Simulation summary

Within MACE-MPA-0 (machine-learned potential), InSb3Se6 (P21/m) is found to have a VRH shear modulus G of 8.20 GPa, a Young's modulus (Voigt–Reuss–Hill average) of 20.43 GPa, an isotropic Poisson ratio (VRH) of 0.246, a polycrystalline longitudinal elastic wave velocity vl of 2.168 km s⁻¹, a transverse sound velocity vt of the polycrystalline aggregate of 1.258 km s⁻¹ and a θD from elastic constants of 132.9 K.
Within r2SCAN meta-GGA, monoclinic BaPdSeS (P2_1/m) is found to have a VRH shear modulus G of 16.23 GPa, a Young's modulus (Voigt–Reuss–Hill average) of 42.93 GPa, a mixing energy relative to BaPdS2 and BaPdSe2 in the Cmcm structure of 4.329 meV per atom, an isotropic Poisson ratio (VRH) of 0.323, a polycrystalline longitudinal elastic wave velocity vl of 3.384 km s⁻¹ and a transverse sound velocity vt of the polycrystalline aggregate of 1.732 km s⁻¹.
Within MACE-MPA-0+D3(BJ) (machine-learned potential), rhombohedral ThOI2 (R3m) is found to have a VRH shear modulus G of 23.10 GPa, a Young's modulus (Voigt–Reuss–Hill average) of 59.91 GPa, an elastic constant C11 of 122.8 GPa, an elastic constant C12 of 68.22 GPa, an elastic constant C13 of 13.59 GPa and an elastic constant C33 of 59.52 GPa.
Within PET-OMat-S (machine-learned potential), Ca4Au2Ge (R-3m) is found to have a VRH shear modulus G of 20.67 GPa, a Young's modulus (Voigt–Reuss–Hill average) of 52.65 GPa, an elastic constant C11 of 67.02 GPa, an elastic constant C12 of 27.96 GPa, an elastic constant C13 of 24.50 GPa and an elastic constant C33 of 61.77 GPa.
Within MACE-MPA-0 (machine-learned potential), monoclinic Al3InAsSb3 (Cm) is found to have a VRH shear modulus G of 23.74 GPa, a Young's modulus (Voigt–Reuss–Hill average) of 61.66 GPa, a max. Γ phonon freq. (computed cell) of 306.8 cm-1, a mixing energy relative to In4AsSb3 and Al4AsSb3 in the I-42m structure of 5.340 meV per atom, an isotropic Poisson ratio (VRH) of 0.299 and a Vickers hardness HV from an empirical formula of 3.585 GPa.
Within PET-OMat-S (machine-learned potential), monoclinic Fe4Pt4Pd2Mn5Ni (P2/m) (remark: not the ground state) is found to have a VRH shear modulus G of 73.45 GPa, a Young's modulus (Voigt–Reuss–Hill average) of 188.4 GPa, a max. Γ phonon freq. (computed cell) of 264.7 cm-1, a mixing energy relative to Fe2Pt2PdNi3 and Fe2Pt2PdMn3 in the C2/m structure of -31.61 meV per atom, an isotropic Poisson ratio (VRH) of 0.282 and a polycrystalline longitudinal elastic wave velocity vl of 4.536 km s⁻¹.
Within rev-vdW-DF2, hexagonal GaB5N6 (P-62m) is found to have a VRH shear modulus G of 77.98 GPa, a Young's modulus (Voigt–Reuss–Hill average) of 194.7 GPa, a max. Γ phonon freq. (computed cell) of 1444 cm-1 and an isotropic Poisson ratio (VRH) of 0.248.
Within PET-MAD-S 1.6 (machine-learned potential), Ti2NbSi2 (P4/mbm) is found to have a VRH shear modulus G of 101.9 GPa, a Young's modulus (Voigt–Reuss–Hill average) of 247.6 GPa, an elastic constant C11 of 319.0 GPa, an elastic constant C12 of 82.61 GPa, an elastic constant C13 of 79.12 GPa and an elastic constant C33 of 208.2 GPa.
Within SevenNet-0 (machine-learned potential), GaNbO4 (P2/c) is found to have a VRH shear modulus G of 63.85 GPa, a Young's modulus (Voigt–Reuss–Hill average) of 171.0 GPa, a max. Γ phonon freq. (computed cell) of 764.4 cm-1, an isotropic Poisson ratio (VRH) of 0.339, a polycrystalline longitudinal elastic wave velocity vl of 6.791 km s⁻¹ and a transverse sound velocity vt of the polycrystalline aggregate of 3.352 km s⁻¹.
rhombohedral Mg4Rh2PtAu (R-3m) was studied in MACE-MPA-0 (machine-learned potential), where its VRH shear modulus G equals 42.31 GPa, its Young's modulus (Voigt–Reuss–Hill average) equals 112.4 GPa, its elastic constant C11 equals 189.3 GPa, its elastic constant C12 equals 78.85 GPa, its elastic constant C13 equals 59.31 GPa and its elastic constant C33 equals 204.2 GPa.
Within PET-OMat-S (machine-learned potential), Co4Ni3Pd (P-6m2) is found to have a VRH shear modulus G of 82.21 GPa, a Young's modulus (Voigt–Reuss–Hill average) of 214.5 GPa, an elastic constant C11 of 307.3 GPa, an elastic constant C12 of 139.3 GPa, an elastic constant C13 of 105.8 GPa and an elastic constant C33 of 332.5 GPa.
monoclinic Be2Ge2PSb3 (C2) was studied in MACE-MPA-0+D3(BJ) (machine-learned potential), where its VRH shear modulus G equals 28.59 GPa, its Young's modulus (Voigt–Reuss–Hill average) equals 75.42 GPa, its max. Γ phonon freq. (computed cell) equals 543.2 cm-1, its isotropic Poisson ratio (VRH) equals 0.319, its polycrystalline longitudinal elastic wave velocity vl equals 4.585 km s⁻¹ and its transverse sound velocity vt of the polycrystalline aggregate equals 2.364 km s⁻¹.